Calculated properties

According to r²SCAN molecular dynamics, the Te recoil in Sb$_2$Te$_3$ (tetradymite structure, recoil atom with 3 Sb bonds, 140-atom supercell at 0 K, r2SCAN+rVV10 equilibrium lattice, kicked along [0.68 -1 0.32 0.05], 28° off the nearest bond, line of flight 1.2 Å from the Te atom 4.1 Å ahead, one trajectory, recoil energy 18.8 eV) has an E$_{kin}$ of the PKA at 7.22 fs of 18.45 eV, an E$_{kin}$ of the PKA at 11.5 fs of 17.73 eV, an E$_{kin}$ of the PKA at 15.88 fs of 16.37 eV, an E$_{kin}$ of the PKA at 22.91 fs of 12.74 eV, an E$_{kin}$ of the PKA at 37.41 fs of 7.68 eV and an E$_{kin}$ of the PKA at 54.47 fs of 5.35 eV.
At the GGA-PBEsol level, randomly placed Ar atoms on Cu sites in Cu (Fm-3m) (5.8 per 100 lattice sites) (remark: the lattice partly rebuilt itself on relaxing; a cell changed shape, which a film might not allow) shows a DOS at E$_F$ of 0.30 states/(eV atom).
At the ωB97X-D3(BJ) level, the gas-phase oxidative addition Rh(hfac)(CO) + HI → RhH(hfac)I(CO), hfac = 1,1,1,5,5,5-hexafluoropentane-2,4-dionate (hfac: hexafluoroacetylacetonate) shows a Hirshfeld atomic charge on rhodium in reactant 1 of 0.31 e, a separation between the I and H atoms of the second reactant's reacting bond of 1.61 Å, an I–H Mayer bond order in the second reactant (reacting bond) of 0.99 and a Hirshfeld partial charge on the I atom of the second reactant of -0.06 e.
At the HSE06-D3//r²SCAN+rVV10 level, NF$_3$ adsorbed on the clean Cu$_2$O(111) surface (coverage 0.81 per nm², reacted: split into NO (with O from the surface, unbound) and 3 × F (on Cu), 3 F-N bonds opened) (remark: not checked against measurements; other products may be lower) shows a reactive adsorption energy relative to the gas-phase molecule (negative = exothermic) of -2.13 eV.
At the r²SCAN level, P on the Te site in ZnTe (#216) (charge -1, Td symmetry, local vibrational mode: the highest of 2, 3-fold degenerate) shows a fraction of the mode's kinetic energy localized on the defect's P atom of 0.80, a fraction of the mode's kinetic energy on a Zn atom 2.33 Å from the defect's P atom (largest fraction among 4 such atoms) of 0.05, a 2nd largest fractional contribution to the mode kinetic energy among the 4 Zn neighbours 2.33 Å away from the P of the defect of 0.05, a mode KE fraction on one Zn at 2.33 Å from defect P (3rd highest of 4 values) of 0.05 and a mode KE fraction on one Zn at 2.33 Å from defect P (4th highest of 4 values) of 0.05.
According to r²SCAN on HSE06 geometries, S on C's site next to a vacancy of C in 4H-SiC (P63mc) (4H polytype, charge +1, spin 1/2, on the hexagonal site of C and the quasi-cubic site of C, about Cs symmetry, nucleus: Si with 4 C at 1.88 to 1.91 Å, 3.1 Å from the atom with the most spin, mean of 2 alike) (remark: the isotropic part lacks core polarization) has a ²⁹Si a$_{iso}$ of -9.91 MHz and an anisotropic ²⁹Si hyperfine constant b (A∥ = a + 2b) of -0.89 MHz.
At the BEEF-vdW on rev-vdW-DF2 geometries level, an ordered monolayer of the thiol C12H10S (R-SH → RS* + ½ H2, R = biphenyl-4-yl) on pristine Al(111) (3.63 molecules per square nanometre, with 1 in the computational cell) (remark: this kind of calculation missed its lab check; such changes were mostly too negative; a thicker slab binds a little more weakly) shows a work function change upon coating of -0.52 eV.
According to PBEsol with a finer k-mesh on r²SCAN+rVV10 geometries, a shorted capacitor of wurtzite Al0.67Sc0.33N (0001) between Mo(110) electrodes (8 cation planes thick, ordered alloy with zigzag chains of the rarer cation, at -2% biaxial strain, bcc Mo strained to fit the film, abrupt single-domain model) (remark: the same calculation in r2SCAN+rVV10 missed its lab check; the electrode is strained by up to 6.3%; includes any change in the interface's bonding) has an n-type SBH difference between polarization states (away from minus toward the electrode) of -0.60 eV.
According to r²SCAN, niobium in place of an titanium atom in amorphous Ru$_{50}$Ti$_{50}$ (sample mean, one value per site) (remark: not checked against measurements; a learned potential made the glass; only 1 site gave a value; sites were chosen for an easy hop of the host's atom) has an E$_{bind}$ to an adjacent Ti vacancy (> 0 for attraction) of -0.05 eV and an E$_m$ (hop into adjacent Ti vacancy) of 1.14 eV.
According to RPBE//rev-vdW-DF2, PF$_2$* → PF* + F* on the Si-terminated Mo$_5$Si$_3$(110) surface has an intrinsic activation energy of the surface step, from the adsorbed reactant of 0.93 eV.
At the r²SCAN level, Cl on O's site next to a vacancy of O in monoclinic ZrO2 (P21/c) (charge +1, on the O site with 3 Zr at 2.05 to 2.16 Å, atom: Zr with 5 O at 2.06 to 2.24 Å and 1 Cl at 2.53 Å, 2.1 Å from the defect) shows a ground-state q$_{Bader}$(Zr) of 2.31 e and a Zr Bader charge variation ΔQ with respect to the perfect lattice of -0.35 e.
According to HSE06-D3(BJ)//r²SCAN+rVV10, the reaction Si-H* + Sn(iPr)(NMe2)3 → Si-Sn(iPr)(NMe2)2* + HNMe2 (ligand exchange on a hydrogen-ended surface) on Si(100)-2×1 fully terminated by H–Si–Si–H dimers (A$_{cell}$ = 1.18 nm²) (remark: not checked against measurements) has a reaction barrier with respect to the adsorbed initial state of 0.38 eV, a transition state energy E$_{TS}$ referenced to the non-interacting reactants of -0.43 eV and an E$_a$,rev (from adsorbed products) of 0.29 eV.
At the HISS level, Se substituted for the threefold-coordinated N of a dangling bond backed by three Ga, near the interface of Si$_3$N$_4$ with the polar faces of GaN (at a depth of 1.1 Å in GaN, measured from interface 2 between its N face (000$\bar{1}$) and Si$_3$N$_4$) (remark: one site in one model; a metastable level in HSE06; the defect moves or rebonds away from this site; the carrier is trapped on other atoms nearby; its depth differs with its charge; the same calculation in HSE06 missed its lab check) shows an ε(+2/+1) − E$_{VBM}$, GaN of 1.84 eV.
According to HSE06 on r²SCAN geometries, a Zn atom (bonded to 4 O; 3.85 Å from the defect) at an O vacancy holding two H (charge +2; as one H on metal and a hydroxyl; the missing O was bonded to 2 Ga and 1 Zn; nearest metals Ga at 1.8 Å, Zn at 2.2 Å, Ga at 2.9 Å, Zn at 3.1 Å and Ga at 3.2 Å) in amorphous Ga-Zn-O with Ga:Zn = 1:1 (remark: such values missed their lab check; a learned potential made the glass) has a zinc-67 quadrupolar coupling C_Q of -28.3 MHz.
At the harmonic transition-state theory on r²SCAN+rVV10//rev-vdW-DF2 level, Rh(acac)2* + O* → Rh(CH$_3$C(O)CHC(CH$_2$)O)(acac)* + OH* on Rh(100) (acac: acetylacetonate) (remark: the same calculation in rev-vdW-DF2 missed its lab check on barriers) shows a log10(k$_f$/s⁻¹) at 200 °C, per site at unit coverages of 4.3, a log10(k$_f$/s⁻¹) at 300 °C, per site at unit coverages of 5.6, a log10(k$_f$/s⁻¹) at 400 °C, per site at unit coverages of 6.6 and a log10 of the reverse rate constant in s⁻¹ at 300 °C, per site at unit coverages of 3.0.
At the binary-encounter-Bethe (BEB) theory on G0W0 levels//ωB97X-D3(BJ) level, gaseous Cr(PF3) (name: (trifluorophosphine)chromium) (remark: not checked against measurements) shows an electron-impact TICS at 50 eV of 10.2 Å², an electron-impact TICS at 70 eV of 11.1 Å², an electron-impact TICS at 100 eV of 11.3 Å², an electron-impact TICS at 200 eV of 9.80 Å², an electron-impact TICS at 500 eV of 6.31 Å² and an electron-impact TICS at 1000 eV of 3.98 Å².
According to ωB97M-V//ωB97X-D3(BJ), gaseous V(O)Et2 (name: diethyloxovanadium) (remark: not checked against measurements) has an adiabatic IP of 7.12 eV.
At the r²SCAN with half a core hole level, an O atom (neighbours Ga at 1.98 Å (which has 5 O), Zn at 2.04 Å (4 O), In at 2.09 Å (5 O), In at 2.21 Å (6 O)) in amorphous indium gallium zinc oxide with an atomic ratio of In:Ga:Zn = 2:3:1 (no defects, quench #8, broadening = 1 eV, energy calibrated to expt. ZnO peak) (remark: not checked against measurements; a learned potential made the glass) shows an O K-edge absorption cross section at the 1st of 2 peaks of 0.78 Mb and a maximum cross-section σ$_{max}$ of O K-edge absorption peak 2 of 2 of 1.20 Mb.
At the DD-r²SCAN + one-dimensional multiphonon theory with HSE06 coupling level, Co on the Ti site in anatase TiO$_2$ (net magnetization 3 μB (q = +2), 2 μB (q = +1), metastable geometry for q = +2) (remark: the same atoms are lower as another defect; the host also self-traps holes; from an extrapolated curve; such values missed their lab check badly, and real capture can be far faster) shows a direct NMP hole capture cross section, 300 K, charge state +1 of 9.4e-16 cm².
At the r²SCAN+rVV10//rev-vdW-DF2 level, the reaction SiHCl3* → SiCl3* + H* on Si-terminated Mo3Si(110) precovered with 3.7 N(CH3)2 per nm² (1.35 nm² cell) (remark: the same calculation in rev-vdW-DF2 missed its lab check on clean surfaces' barriers; the layer rearranges into a higher form than its reference, and a lower one may exist; the search may have missed a lower arrangement of the layer) shows an intrinsic activation energy of the surface step, from the adsorbed reactant of 0.52 eV.
According to TASK, substitutional N on the O site near the interface of SiO$_2$ on the polar faces of Al$_{0.25}$Ga$_{0.75}$N (5.5 Å into amorphous SiO$_2$ from interface 2 (N face, (000$\bar{1}$), of Al$_{0.25}$Ga$_{0.75}$N), site bonded to 2 Si) (remark: one site in one model; not converged with the cell's size; an unsure charge correction; the same calculation in HSE06 missed its lab check) has a Hubbard U of the defect level, U_eff, with q = +2 as the middle charge state of 1.24 eV.
At the ωB97X-D3(BJ) level, the gas-phase abstraction Pt(MeCp)(CH3)3 + Br → Pt(MeCp)(CH2)(CH3)2 + HBr shows a length of the reacting C–H bond in the first reactant of 1.10 Å, a Mayer bond order in reactant 1 of the C–H bond involved in the reaction of 0.96, a Hirshfeld atomic charge on platinum in reactant 1 of 0.49 e and a net atomic charge on the first reactant's reaction-site C from Hirshfeld population analysis of -0.22 e.
At the HSE06 ΔSCF level, an O atom (bonded to 2 Al at 1.72 Å with an angle of 133°; 2.8 Å from the defect's centre; 2.1 Å into the amorphous Al2O3 from the interface) at an O vacancy with added N (charge -1; 1.8 Å into the amorphous Al2O3 from the interface) in a stack of non-crystalline Al$_2$O$_3$ layer over a non-crystalline InGaZnO$_4$ underlayer (remark: atoms' shifts narrowly missed their lab check; one small model of the interface) shows an O 1s binding energy shift with respect to the same atom without the defect of -0.66 eV.
According to PBEsol on HSE06 geometries, the S–F complex (S$_{\mathrm{O}}$–F$_{\mathrm{O}}$) in quartz (SiO$_2$) (#154) (spin-1/2 center with charge 0 and roughly C1 symmetry) (remark: this charge is never the stable one) has a spin population summed over all F atoms of 0.00 electrons, a spin population summed over all O atoms of 0.28 electrons, a spin population summed over all S atoms of 0.13 electrons and a spin population summed over all Si atoms of 0.58 electrons.